Simulation summary

When InGa5P6 in P3m1 is calculated with DFT-PBE, the theoretical largest energy gap near the Fermi level is 0.856 eV and the theoretical energy gap between occupied and unoccupied states is 0.856 eV. We ran DFT-PBE on a neutral Se vacancy (site 3 of 3) in beta-Ga2Se3 in Cc (30-atom cell) and found that its theoretical largest energy gap near the Fermi level is 1.264 eV and its theoretical energy gap between occupied and unoccupied states is 1.264 eV. Experiment gives undoped Ga2Se3 (β, Cc) a band gap of 1.98 eV (300 K, electrical). We ran PBE0 on the point defect In_P^{×} (next to 1 Al and 3 In) in In3AlGa2P6 in P31m (cell size N_atoms = 36) (remark: doubtful) and found that its theoretical largest energy gap near the Fermi level is 1.192 eV and its net magnetic moment of the simulation cell (spin only) is 2 μ_B. When a neutral O vacancy (3-fold site) in Hf3TiO8 in P-43m (24-atom cell) is calculated with DFT-HSE06, the theoretical largest energy gap near the Fermi level is 3.356 eV and the theoretical energy gap between occupied and unoccupied states is 1.096 eV. We ran DFT-HSE06 on SnGe3SSe3 in R3m and found that its theoretical largest energy gap near the Fermi level is 0.473 eV and its theoretical energy gap between occupied and unoccupied states is 0.473 eV. When BaTiO3 in Pm (-1% biaxial strain in the (001) plane) is calculated with B3LYP, the theoretical largest energy gap near the Fermi level is 3.637 eV and the theoretical energy gap between occupied and unoccupied states is 3.637 eV. In experiments on BaTiO3 (P4mm), the band gap is 3.3 eV (n-type). When the point defect Cl_S (site 2 of 4) in Mg6S4SeTe in P3m1 (1 in every 16 substituted) is calculated with DFT-PBE, the theoretical largest energy gap near the Fermi level is 1.165 eV and the theoretical energy gap between occupied and unoccupied states is 0.000 eV. When the point defect P_N (next to 1 Al and 3 Ga) in ordered Ga0.5Al0.5N in R3m (1 in every 14 substituted) is calculated with revPBE+D3(BJ), the theoretical largest energy gap near the Fermi level is 2.148 eV and the theoretical energy gap between occupied and unoccupied states is 2.148 eV. When the point defect Cu_Zn (site 4 of 4) in Zn3S2Se in R3 (1 in every 12 substituted) is calculated with DFT-PBEsol, the theoretical largest energy gap near the Fermi level is 1.610 eV and the theoretical energy gap between occupied and unoccupied states is 0.000 eV. We ran DFT-HSE06 on the point defect As_S in a sheet of ZrS2 (biaxial strain ε∥ = +1%, As doping level 12.5%) (remark: doubtful: the k-mesh, or the interpolation on it, may be too coarse) and found that its theoretical largest energy gap near the Fermi level is 1.174 eV. When the point defect v_N^{×} (site 1 of 3) in ordered Sc0.75In0.25N in Pmmm (cell size N_atoms = 32) is calculated with AM05, the theoretical largest energy gap near the Fermi level is 0.392 eV and the theoretical energy gap between occupied and unoccupied states is 0.000 eV. When HfGeO4 in Cmmm is calculated with mBJ, the theoretical largest energy gap near the Fermi level is 3.251 eV and the theoretical energy gap between occupied and unoccupied states is 3.251 eV. We ran DFT-PBEsol on ScSi2TaO8 in I-4m2 and found that its theoretical largest energy gap near the Fermi level is 3.656 eV and its theoretical energy gap between occupied and unoccupied states is 3.656 eV. When Cd6S3SeTe2 in P3m1 is calculated with B3LYP, the theoretical largest energy gap near the Fermi level is 1.027 eV and the theoretical energy gap between occupied and unoccupied states is 1.027 eV. We ran DFT-PBEsol on HfSiO4 in F-43m and found that its theoretical largest energy gap near the Fermi level is 4.916 eV and its theoretical energy gap between occupied and unoccupied states is 4.916 eV. In experiments on HfSiO4 (amorphous), the band gap is 6.0 eV. When the point defect P_N in AlN (1 in every 18 substituted) is calculated with PBE0, the theoretical largest energy gap near the Fermi level is 4.976 eV and the theoretical energy gap between occupied and unoccupied states is 4.976 eV. Experiment gives undoped AlN (2H, P63mc) a band gap of 6.05 eV (direct).